DFT results

Q: What does GGA-PBEsol give for the (100) surface plane of FePt<sub>3</sub>Ga intermetallic (space group C2/c) (6.5-Å-thick slab)?
A: The surface energy per unit area is 1.69 J m⁻².

Task: estimate the HSE result for the (110) surface plane of Sr<sub>2</sub>PdAg intermetallic (space group Fm-3m) (13.2-Å-thick slab) (remark: doubtful: it includes the strain energy of another functional's geometry).
Answer: surface energy per unit area 0.50 J m⁻²

Task: estimate the PET-OMat-S (machine-learned potential) result for the (010) surface plane of Na<sub>4</sub>GaI<sub>5</sub> (sodium gallium iodide) (space group C2/m) (9.1-Å-thick slab).
Answer: surface energy per unit area 0.15 J m⁻²

Task: estimate the HSE result for the (10-10) surface plane of BaLaTe<sub>2</sub> (barium lanthanum telluride) (space group R-3m) (8.0-Å-thick slab) (remark: doubtful: it includes the strain energy of another functional's geometry).
Answer: surface energy per unit area 0.74 J m⁻²

Task: estimate the HSE12 result for the (11-20) surface of BaAg2 (space group P6/mmm) (7.2 Å film) (remark: doubtful: it includes the strain energy of another functional's geometry).
Answer: surface energy per unit area 0.57 J m⁻²

Q: What does MACE-MPA-0 (machine-learned potential) give for the (100) surface plane of Sc<sub>2</sub>Ge (scandium germanide) (space group P4/nmm) (10.1-Å-thick slab)?
A: The surface energy per unit area is 1.17 J m⁻².

Q: What does GGA-PBEsol give for the (101) surface plane of TiCo<sub>8</sub> intermetallic (space group I4/mmm) (9.5-Å-thick slab) (remark: doubtful)?
A: The surface energy per unit area is 2.95 J m⁻².

Task: estimate the r²SCAN result for the (100) surface plane of TaNb<sub>2</sub>Mo<sub>5</sub> intermetallic (space group I4/mmm) (6.7-Å-thick slab).
Answer: surface energy per unit area 2.99 J m⁻²

Task: estimate the GGA-PBEsol result for the (11-20) surface plane of La<sub>2</sub>Sc<sub>3</sub> intermetallic (space group R-3m) (5.1-Å-thick slab).
Answer: surface energy per unit area 1.16 J m⁻²

Task: estimate the HSE result for the (11-20) surface plane of Sc<sub>4</sub>PtCu<sub>2</sub>Al intermetallic (space group R-3m) (6.9-Å-thick slab) (remark: doubtful: it includes the strain energy of another functional's geometry).
Answer: surface energy per unit area 1.41 J m⁻²

Task: estimate the AM05 result for Na<sub>2</sub>BaSiSe<sub>4</sub>(100) surface (space group I-42m) (3.7-Å-thick slab) (remark: doubtful: it includes the strain energy of another functional's geometry).
Answer: surface energy per unit area 0.36 J m⁻²

Q: What does HSE give for the (110) surface plane of Zr<sub>5</sub>Fe<sub>4</sub>Rh intermetallic (space group P4/mmm) (8.9-Å-thick slab) (remark: doubtful: it includes the strain energy of another functional's geometry)?
A: The surface energy per unit area is 1.60 J m⁻².

Q: What does PET-OMat-S (machine-learned potential) give for the (11-20) surface of YGaSe2 (space group R-3m) (10.1 Å film)?
A: The surface energy per unit area is 0.59 J m⁻².

Q: What does HSE give for the (110) surface plane of Co<sub>5</sub>GaAl<sub>4</sub> intermetallic (space group P4/mmm) (4.0-Å-thick slab) (remark: doubtful: it includes the strain energy of another functional's geometry)?
A: The surface energy per unit area is 1.39 J m⁻².

Task: estimate the r2SCAN+D4 result for the (100) surface plane of Ba<sub>2</sub>Si<sub>3</sub>O<sub>8</sub> (dibarium trisilicate) (space group P2<sub>1</sub>/c) (12.4-Å-thick slab) (remark: doubtful: it includes the strain energy of another functional's geometry).
Answer: surface energy per unit area 0.76 J m⁻²

Q: What does PET-OMat-S (machine-learned potential) give for the (001) surface of AgAl (space group P21/m) (13.3 Å film)?
A: The surface energy per unit area is 0.86 J m⁻².

Q: What does GGA-PBEsol give for monoclinic trinickel tetraselenide(001) surface (5.3-Å-thick slab)?
A: The surface energy per unit area is 0.84 J m⁻².

Q: What does HISS give for the (100) surface plane of Pd<sub>8</sub>AuIn<sub>2</sub> intermetallic (space group C2/m) (13.4-Å-thick slab) (remark: doubtful: it includes the strain energy of another functional's geometry)?
A: The surface energy per unit area is 1.44 J m⁻².

Task: estimate the BEEF-vdW result for the (001) surface plane of Ca<sub>2</sub>WO<sub>5</sub> (calcium tungsten oxide) (space group C2) (5.4-Å-thick slab) (remark: doubtful: it includes the strain energy of another functional's geometry).
Answer: surface energy per unit area 0.70 J m⁻²

Q: What does DFT-LDA give for the (10-11) surface of YMn6Ge6 (space group P6/mmm) (11.6 Å film) (remark: doubtful: it includes the strain energy of another functional's geometry)?
A: The surface energy per unit area is 2.23 J m⁻².

Task: estimate the r²SCAN result for the (110) surface of TiTaMn (space group I4mm) (10.7 Å film).
Answer: surface energy per unit area 2.53 J m⁻²

Q: What does optPBE-vdW give for Rb<sub>2</sub>ZrCl<sub>4</sub>Br<sub>2</sub>(010) surface (space group C2/m) (10.9-Å-thick slab) (remark: doubtful: it includes the strain energy of another functional's geometry)?
A: The surface energy per unit area is 0.19 J m⁻².

Task: estimate the GGA-PBEsol result for the (10-10) surface plane of YNiIn intermetallic (space group P-62m) (12.7-Å-thick slab).
Answer: surface energy per unit area 1.55 J m⁻²

Task: estimate the GGA-PBEsol result for Bi<sub>3</sub>PS<sub>3</sub>(010) surface (space group P2<sub>1</sub>/m) (8.1-Å-thick slab).
Answer: surface energy per unit area 0.37 J m⁻²

Q: What does SevenNet-0 (machine-learned potential) give for the (100) surface plane of HfCrN (hafnium chromium nitride) (space group P4/nmm) (9.3-Å-thick slab)?
A: The surface energy per unit area is 2.11 J m⁻².

Task: estimate the DFT-LDA result for the (010) surface plane of Ba<sub>2</sub>Au<sub>6</sub>AgZn intermetallic (space group C2/m) (13.8-Å-thick slab).
Answer: surface energy per unit area 0.94 J m⁻²

Q: What does rev-vdW-DF2 give for the (100) surface plane of Pd<sub>8</sub>GaTe<sub>2</sub> (palladium gallium telluride) (space group P-1) (8.1-Å-thick slab) (remark: doubtful: it includes the strain energy of another functional's geometry)?
A: The surface energy per unit area is 1.18 J m⁻².

Task: estimate the DFT-LDA result for monoclinic Cd3 S1 Se1 Te1(010) surface (space group Cc) (t_film = 11.3 Å) (remark: doubtful: it includes the strain energy of another functional's geometry).
Answer: surface energy per unit area 0.36 J m⁻²

Task: estimate the HISS result for K<sub>3</sub>NbO<sub>2</sub>S<sub>2</sub>(110) surface (space group Fmm2) (13.7-Å-thick slab) (remark: doubtful: it includes the strain energy of another functional's geometry).
Answer: surface energy per unit area 0.26 J m⁻²

Q: What does GGA-PBEsol give for the (11-20) surface plane of YPdAs (yttrium palladium arsenide) (space group P6<sub>3</sub>mc) (6.4-Å-thick slab)?
A: The surface energy per unit area is 1.41 J m⁻².

Task: estimate the vdW-DF-C09 result for the (10-11) surface plane of Ag<sub>5</sub>Al<sub>2</sub> intermetallic (space group R-3m) (5.0-Å-thick slab) (remark: doubtful: it includes the strain energy of another functional's geometry).
Answer: surface energy per unit area 1.34 J m⁻²

Task: estimate the SevenNet-0 (machine-learned potential) result for the (101) surface plane of CoPt<sub>5</sub> intermetallic (space group P4/mmm) (10.6-Å-thick slab).
Answer: surface energy per unit area 1.66 J m⁻²